Simulation summary

With PBE0-D3(BJ)//ωB97X-D3(BJ), we obtain for the gas-phase ligand exchange Ni(dmap)2 + SiH(CH3)3 → NiH(dmap) + Si(CH3)3(OCH(CH2N(CH3)2)(CH3)) (dmap: 1-dimethylamino-2-propoxide) (remark: not checked against measurements) an enthalpy of activation at 298 K (singlet pathway, from separated reactants) of 69.8 kJ mol⁻¹.
With ωB97X-D3(BJ), we obtain for the transition state of the gas-phase silylation Rh(hfac)(CO)2 + SiH2Cl2 → Rh(SiHCl2)(CO)2 + Hhfac (singlet path, step 2 of 2; Hhfac: hexafluoroacetylacetone (enol), hfac: hexafluoroacetylacetonate) a hydrogen–oxygen distance for the bond that the reaction forms of 1.77 angstrom and a H–O Mayer BO (bond made in the reaction) of 0.06.
Calculations on a 6-layer stack of BN in Ab Bc Ca Ab Bc Ab stacking (anion positions in capital letters, lowest atomic plane first) with rev-vdW-DF2 with spin-orbit coupling (remark: not checked against measurements) yield a V_2 − V_1 (mean electrostatic potential at each layer's atoms, layers numbered from the bottom) of 162.9 mV, a V_3 − V_2 (mean electrostatic potential at each layer's atoms, layers numbered from the bottom) of 143.2 mV, a V_4 − V_3 (mean electrostatic potential at each layer's atoms, layers numbered from the bottom) of 142.0 mV, a V_5 − V_4 (mean electrostatic potential at each layer's atoms, layers numbered from the bottom) of 134.0 mV and a V_6 − V_5 (mean electrostatic potential at each layer's atoms, layers numbered from the bottom) of -157.1 mV.
Calculations on NiCl2(ads) → NiCl(ads) + Cl(ads) on NiSi2(111) (Si termination, I precoverage 6.1 nm⁻²) (simulation cell of 1.15 nm² in the surface plane) with harmonic transition-state theory on rev-vdW-DF2 (remark: this method missed its lab check on clean surfaces' barriers; a bond is so stretched that an adsorbate may be little more than its pieces; further bonds break past the saddle) yield a lg(k_fwd/s⁻¹) at 200 °C of 11.4, a lg(k_fwd/s⁻¹) at 300 °C of 11.5 and a lg(k_fwd/s⁻¹) at 400 °C of 11.6.
With r2SCAN, we obtain for substitutional Pb on the In site in ordered In0.25Al0.75As (#215) (alloy with ordered site occupancies) a closest lead–arsenic distance, charge state -1 of 2.82 angstrom and a lead displacement from the lattice site in the -1 charge state of 0.05 angstrom.
With HSE06, we obtain for a pair made of substitutional Ti on the Hf site and the O self-interstitial in o-hafnium oxide (#29) (charge +1, spin 1/2, about C1 symmetry, nucleus: O with 3 Hf at 2.05 to 2.13 Å and 1 Ti at 2.70 Å, 2.52 Å from the atom with the most spin) (remark: this charge is never the stable one; the electron may be partly the host's own) a ¹⁷O A_iso of -7.64 MHz, an axial component of the ¹⁷O hyperfine tensor, (A∥ − A_iso)/2 of -4.22 MHz, an oxygen-17 quadrupole coupling constant (QCC) of -0.90 MHz, a η_Q of 0.45, a Voronoi spin population of the atom of 0.022 electrons and a PAW-sphere s spin population of the atom of 0.001 electrons.
With BEEF-vdW on rev-vdW-DF2 geometries, we obtain for an ordered monolayer of the thiol C6HF5S (R-SH → RS* + ½ H2, R = pentafluorophenyl) on bare NiAl(110) (2.89 molecules per nm², 1 per cell) (remark: not checked against measurements) a ΔE_rxn per molecule (vs uncoated surface + gas, negative if favourable) of -1.03 eV and a substrate work function before coating of 4.91 eV.
Calculations on substitutional S on the O site in ordered Hf0.5Zr0.5O2 (#7) (polar orthorhombic phase, Hf and Zr in alternate (001) planes, charge +1, spin 1/2, on the O site with 2 Hf and 1 Zr at a mean 2.11 Å, about C1 symmetry, nucleus: Zr with 6 O at 2.03 to 2.35 Å and 1 S at 2.50 Å, 2.5 Å from the atom with the most spin) with DD-PBE0 on HSE06 geometries (remark: this charge is never the stable one; the isotropic part is numerically unsure by about 3 MHz; the isotropic part lacks core polarization) yield a ⁹¹Zr Fermi contact term A_iso of 7.18 MHz.
With PBEsol ΔSCF on HSE06 geometries, we obtain for an O atom (bonded to 4 Ga at 1.97 to 2.19 Å; 0.2 Å from the defect's centre; 1.4 Å into the GaN from the interface at the Ga face (0001) of GaN) at an N vacancy (charge 0; spin moment 1 μB; 1.3 Å into the GaN from the interface at the Ga face (0001) of GaN) in a stack of SiO2 on the polar planes of GaN (remark: atoms' shifts narrowly missed their lab check; one small model of the interface; atoms move off their sites; includes this model's interface dipole) an initial-state contribution to the O 1s core-level shift relative to the mean line position inside defect-free amorphous SiO2 of 1.87 eV and a total minus initial-state O 1s BE shift, both measured from the mean line inside the amorphous SiO2 with the defect absent of -2.10 eV.
With ωB97M-V/SMD//B3LYP-D4, we obtain for the reaction of the HF2⁻ anion with ScCl2(H2O)–NHSc(OH)2(H2O) (model compound for ScN) that cleaves the Sc–N linkage in water (3 additional explicit water molecules, 1 M etchant, pathway in which the metal first binds the incoming group) (remark: this method missed its lab check; no saddle was found, so a constrained structure stands in for it; includes the metal's uptake of water; the metal may hold too few waters; forms with a further bridge, which can be much lower, were left out) a TS3 free energy vs. free reactants (H transfer with Sc-N bond rupture, 25 °C) of -112.1 kJ mol⁻¹.
With r2SCAN+rVV10, we obtain for NaCl-type AlN with 8.33% Li and 8.33% Ta substitution on the cation sublattice (stress-free, Al40Li4Ta4N48 SQS supercell, one configuration) an ECN(N) of 5.8 and an average length of bonds to N of 2.036 angstrom.
Calculations on an O atom (neighbours In at 2.06 Å (which has 4 O), In at 2.16 Å (5 O), Zn at 2.16 Å (4 O), In at 2.34 Å (6 O); 2.42 Å from the defect) at an O vacancy (charge +2; the missing O was bonded to 2 In and 2 Zn; nearest metals Zn at 1.9 Å, Zn at 2.3 Å, In at 2.3 Å, In at 3.0 Å and Zn at 3.3 Å) in a-InGaZnO4 at a low density of 4.75 g/cm³ (1 eV broadening, energies calibrated against the measured ZnO peak) with LAK with a full core hole on r2SCAN geometries (remark: such values missed their lab check; a learned potential made the glass; the structure isn't a minimum in HSE06; includes a lasting rearrangement of the glass) yield an oxygen K-edge XAS onset (0.25 Mb cross-section threshold) of 531.13 eV, an intensity-weighted mean energy of the O K-edge absorption (528–548 eV) of 538.10 eV, an O K-edge NEXAFS peak position (1st of 2) of 533.3 eV and an E_peak (O K-edge XAS, 2nd of 2 peaks) of 538.2 eV.
With RPBE on rescaled r2SCAN geometries, we obtain for a freestanding (112) thin film (t = 0.68 nm) of niobium arsenide (#109) (thickness: 6 atomic layers, non-equivalent faces, top termination: Nb, top-side adsorbate: O (ordered, 3.2 atoms/nm²), T = 300 K, J ∥ [1-10]) (remark: not checked against measurements; functionals differ widely on its moments; another spin state competes) a width-normalized ballistic conductance at ΔE_F = -0.2 eV of 1.10 G₀/nm, a width-normalized ballistic conductance at ΔE_F = -0.1 eV of 1.39 G₀/nm, a width-normalized ballistic conductance at ΔE_F = +0.1 eV of 2.05 G₀/nm and a width-normalized ballistic conductance at ΔE_F = +0.2 eV of 2.29 G₀/nm.
Calculations on the Rh(001)/P4mm-PbTiO3(001)/Rh(001) junction in short circuit (16 cation planes thick, ending in TiO2 below and PbO above, fcc Rh strained to fit the film, abrupt single-domain model, at the top electrode) with PBEsol on r2SCAN+rVV10 geometries (remark: the same calculation in r2SCAN+rVV10 missed its lab check; carriers spilled into the film in r2SCAN+rVV10, so barriers and fields reflect a pinned band edge, not the interface; includes any change in the interface's bonding) yield a ΔΦ_B for electrons (P away from electrode − P toward electrode) of 0.03 eV.
With rev-vdW-DF2, we obtain for cleavage of Ni(CH2CHCH2)2* into Ni(CH2CHCH2)(CH2CHCH)* + H* on a δ-Ni2Si(100) slab (cell axes b < a < c) terminated by Ni and pre-covered by 13.4 Si per nm² (simulation cell of 1.05 nm² in the surface plane) (remark: this method missed its lab check on clean surfaces' barriers; the surface itself rearranges; it binds differently on the clean surface) a transition-state destabilization relative to the clean surface, both energies referenced to the gas (positive = less stable) of 0.65 eV.
With LAK with a full core hole on r2SCAN geometries, we obtain for an O atom (neighbours Zn at 1.98 Å (which has 4 O), Zn at 2.00 Å (5 O), Zn at 2.08 Å (4 O), In at 2.18 Å (5 O); 2.71 Å from the defect) at an O vacancy (charge +2; the missing O was bonded to 2 In and 1 Zn; nearest metals Zn at 2.3 Å, In at 2.3 Å, In at 2.8 Å, In at 3.1 Å and In at 3.2 Å) in amorphous multicomponent oxide with In, Ga and Zn cations in a mole ratio of 2:1:3 (1 eV broadening, energies calibrated against the measured ZnO peak) (remark: not checked against measurements; a learned potential made the glass) a maximum cross-section σ_max of the 1st of 3 O K-edge absorption peaks of 0.94 Mb, a cross section at the 2nd of 3 maxima in the O K-edge NEXAFS of 0.61 Mb and an O K-edge NEXAFS cross section at the 3rd of 3 maxima of 0.48 Mb.
Calculations on the reaction La-O + CH3OH → La-OCH3 + H-O of one molecule with one La-O bond in amorphous La2O3 (at one 2.48 Å bond picked as typical, with the attacked La bonded to 7 O, and the leaving O to 4 La at angles of 93°, 98° and 103° to the bond) with PBE0-D3(BJ) on r2SCAN+rVV10 geometries (remark: the same calculation in r2SCAN+rVV10 missed its lab check on reaction energies; a learned potential made the glass; other bonds change too; the search is unsure in glasses with a metal; the molecule falls apart with no barrier; the attacked bond doesn't fully break) yield a reaction energy ΔE referenced to the isolated molecule and the bare glass, negative if favorable of 0.31 eV.
With PBE0-D3(BJ)//ωB97X-D3(BJ), we obtain for the gas-phase dissociative electron attachment e⁻ + LaCp2(SH) → LaCp(SH) + Cp⁻ (remark: not checked against measurements) a 0 K thermochemical threshold energy of 2.59 eV.
With rev-vdW-DF2, we obtain for IrCl3 on the (111) surface of iridium precovered with 21.3 boron atoms per nm² (simulation cell of 1.03 nm² in the surface plane) (remark: this method missed its lab check on clean surfaces; the surface itself rearranges; it may split as it lands; the search may have missed a lower arrangement of the layer) an energy of adsorption (negative = exothermic) of -5.73 eV.
With PBEsol on HSE06 geometries, we obtain for Hg on Ge's site in diamond-cubic Ge (Fd-3m) (at the measured lattice, charge 0, spin 1, about C3v symmetry, nucleus: Hg with 4 Ge at 2.50 to 2.57 Å, part of the defect and with the most spin) (remark: the ground state is unsure; probably depends on the cell's size; sensitive to the k-mesh) a Voronoi spin population of the atom of 0.135 electrons.
With HSE06 ΔSCF on r2SCAN geometries, we obtain for a pair made of substitutional Cl on the O site and substitutional Si on the Zr site in monoclinic zirconia (charge -1, on the O site with 3 Zr at 2.05 to 2.16 Å, atom: Zr with 6 O at 2.09 to 2.33 Å and 1 Cl at 2.76 Å, 2.8 Å from the defect) (remark: such values missed their lab check, which had only other elements) a Zr 3d core-electron binding energy shift (ΔCEBE) relative to the pristine lattice of -0.50 eV.
With r2SCAN+rVV10 on rescaled r2SCAN geometries, we obtain for F at an interstitial site in molybdenum disilicide (#139) (lowest-energy site, F referenced to HF with H2 as by-product) (remark: not checked against measurements) an E_sol (no ZPE) of 5.14 eV and a solution energy with zero-point vibrational energy (ZPVE) evaluated at the r2SCAN level of 5.10 eV.
With r2SCAN, we obtain for Ga_As antisite at the Ga core of the Lomer edge dislocation in gallium arsenide (#216) (Burgers vector 1/2⟨110⟩, line along ⟨110⟩, glide plane (001), core structure: 5/7 ring, one defect per 16.0 Å of line) (remark: this method missed its lab check in Si; may be much too strong, as the cell's other dislocations add to the shear; the crystal between the cell's cores is strongly sheared) a defect–dislocation interaction energy, attraction counted as positive, Fermi energy 0.24 eV above the valence band edge of 0.92 eV and a defect–dislocation interaction energy, attraction counted as positive, Fermi energy 0.37 eV above the valence band edge of 0.79 eV.
With r2SCAN ΔSCF on r2SCAN+rVV10 geometries, we obtain for a C atom (in C2HF3O2; bonded to 3 F and C) of reacted CF3COOH (inserted into a surface Si-N bond) on amorphous Si2N2O with 1.7 NH2, 3.4 OH and 3.4 NH per nm² (coverage 0.85 per nm²) (remark: its lab check passed, but had no case like this; one small patch, and a learned potential made the glass; the surface is metastable, as it has a lower form; other products may be lower) a C 1s binding energy (referenced to the vacuum level of the adsorbate-free surface, calibrated to one measured line) of 297.25 eV.
Calculations on a free-standing (010) slab of polar orthorhombic (Pca21) Hf0.5Zr0.5O2 with 6 cation layers (polar axis c, Hf and Zr in alternate planes, 2×1 cell, bare, doped with 1 Ti for Hf per 53 Å² cell, dopants in the second cation layer) with r2SCAN on r2SCAN+rVV10 geometries (remark: the same calculation in r2SCAN+rVV10 missed its lab check) yield a segregation energy relative to the slab center (negative = favorable) of -0.352 eV per Ti.
With HSE06, we obtain for oxygen interstitial near the heterointerface of an amorphous ZrO2 film on amorphous Al2O3 (interface 2, 0.2 Å into a-Al2O3, bonds to 1 Al + 1 O + 2 Zr (q = 0) and to 1 Al + 2 Zr (q = -2)) (remark: one site in one model) a net magnetic moment (spin only) in charge state 0 of 0.00 Bohr magnetons, a nearest-neighbor distance of the O atom, to O, charge state 0 of 1.443 angstrom and a Q(O) from IAO analysis, charge state 0 of -0.42 e.
With rev-vdW-DF2, we obtain for the band of the umbrella of CH3 bonded to Si (3 modes per cell) at the reacting site after the step SiMe3(NMe2) → SiMe3* + NMe2* on pristine Au(111) (lateral cell size 1.2 nm²) (remark: such values missed their lab check in r2SCAN+rVV10; the real surface's full reconstruction is left out; the product may have lower forms) an intensity-weighted average harmonic wavenumber of 1225 cm^-1.
Calculations on the removal of one surface atom as SiHBr2(g) on initially bare Si(111)-(2×2) adatom–rest-atom surface after adsorption of 5.9 HBr per nm² (lateral cell area of 1.53 nm²) with rev-vdW-DF2//r2SCAN+rVV10 (remark: not checked against measurements; a rebuilt layer, which a real surface needn't reach; an upper bound) yield a minimum removal energy over the sites sampled, any ligands coming from the surface of 3.03 eV.
With r2SCAN, we obtain for Si on Sb's site next to a vacancy of Sb in zinc-blende GaSb (F-43m) (charge 0, C1 symmetry, local vibrational mode: the 3rd highest of 3) a harmonic frequency of 319 cm^-1, a harmonic frequency calculated in the 64-atom host supercell with one k-point of 318 cm^-1 and an ω_harm (defect ²⁸Si → ³⁰Si) of 311 cm^-1.
With ωB97M-V/SMD//B3LYP-D4, we obtain for TS1 (MoO2(OH)-OMoO2OH + H3PO4, Mo–O cleavage, MoO3 cluster model, aq.) (3 further explicit waters, etchant at 1 mol/L, a path on which the metal first binds the new group; at this point: Mo-O forms and H transfer) a Wiberg bond order between the central Mo and the leaving O of 0.53, an intrinsic atomic orbital partial charge on the central molybdenum atom of 1.88 e, an IAO partial charge of the leaving oxygen atom of -0.79 e and a Wiberg bond order (WBO) of the forming molybdenum–oxygen bond of 0.11.
Calculations on the gas-phase ion-pair formation e⁻ + Cu(nacnac)(N2) → Cu(N2)⁻ + nacnac⁺ (rearranged) + e⁻ (nacnac: N,N'-dimethyl-2,4-pentanediiminato) with PBE0-D3(BJ)//ωB97X-D3(BJ) (remark: not checked against measurements) yield a 0 K thermochemical threshold energy of 7.24 eV.
With ωB97M-V//ωB97X-D3(BJ) (ωB97X-V for some structures), we obtain for the product complex of the gas-phase oxygen transfer Ru(cymene) + N2O → RuO(cymene) + N2 (triplet; cymene: p-cymene) (remark: not checked against measurements) an enthalpy at 298 K with respect to the infinitely separated reactants of -301.8 kJ mol⁻¹.